When Hf2Nb5Ag (P4/mmm) is calculated with GGA-PBEsol, the logarithmic average phonon frequency ω_log is 14.0 meV, the defect-free London length λ_L is 54 nm, the ξ_clean is 42 nm, the relative spread of the superconducting gap Δ_k across the Fermi surface is 56 % and the λ_ep⟨(ħω)²⟩ is 256 meV². When RbIrAs (P4/nmm) is calculated with r²SCAN, the logarithmic average phonon frequency ω_log is 11.9 meV and the r2SCAN product λ⟨ω²⟩ of EPC constant and mean square phonon frequency is 75 meV². When CuBe3 (P63/mmc, No. 194) is calculated with r²SCAN, the logarithmic average phonon frequency ω_log is 36.9 meV, the r2SCAN London penetration depth λ_L in the clean limit is 29 nm, the r2SCAN superconducting coherence length in the clean limit is 894 nm, the r2SCAN superconducting gap anisotropy on the Fermi surface is 62 % and the r2SCAN product λ⟨ω²⟩ of EPC constant and mean square phonon frequency is 1004 meV². When rock salt tantalum carbide (Fm-3m, No. 225) is calculated with GGA-PBEsol, the logarithmic average phonon frequency ω_log is 22.9 meV, the defect-free London length λ_L is 31 nm, the ξ_clean is 98 nm, the relative spread of the superconducting gap Δ_k across the Fermi surface is 25 % and the λ_ep⟨(ħω)²⟩ is 1187 meV². When TlPb3Se4 (Pm-3m, No. 221) is calculated with GGA-PBEsol, the logarithmic average phonon frequency ω_log is 5.7 meV, the defect-free London length λ_L is 139 nm, the ξ_clean is 28 nm, the relative spread of the superconducting gap Δ_k across the Fermi surface is 111 % and the λ_ep⟨(ħω)²⟩ is 69 meV². We ran GGA-PBEsol on La3AcTe2 (I4mm) and found that its logarithmic average phonon frequency ω_log is 9.3 meV, its defect-free London length λ_L is 77 nm, its ξ_clean is 85 nm, its relative spread of the superconducting gap Δ_k across the Fermi surface is 102 % and its λ_ep⟨(ħω)²⟩ is 78 meV². We ran GGA-PBEsol on PtTl2 (I4/mcm) and found that its logarithmic average phonon frequency ω_log is 6.2 meV, its defect-free London length λ_L is 48 nm, its ξ_clean is 573 nm, its relative spread of the superconducting gap Δ_k across the Fermi surface is 36 % and its λ_ep⟨(ħω)²⟩ is 33 meV². We ran GGA-PBEsol on HfRuSb (F-43m, No. 216) and found that its logarithmic average phonon frequency ω_log is 13.9 meV, its defect-free London length λ_L is 60 nm, its ξ_clean is 126 nm, its relative spread of the superconducting gap Δ_k across the Fermi surface is 19 % and its λ_ep⟨(ħω)²⟩ is 163 meV².